Calculations on borcarite (Ca4Mg[B4O6(OH)6](CO3)2) with r2SCAN+rVV10 yield a me* of 1.80 m₀.
With r2SCAN, we obtain for Y3Pt2AgIn3 (space group No. 189) a density of states at the Fermi level of 0.44 per eV per atom.
Calculations on NiRhO2 (space group No. 166) with r2SCAN+U yield a mean atoms-in-molecules (AIM) charge on Ni of 1.38 e, a mean atoms-in-molecules (AIM) charge on Rh of 0.68 e and a mean atoms-in-molecules (AIM) charge on O of -1.03 e.
With r2SCAN, we obtain for Zr5Sn3C (space group No. 193) a closest Zr–C contact distance of 2.36 Å, a shortest Zr–Zr bond length of 2.92 Å and a closest Zr–Sn contact distance of 2.97 Å.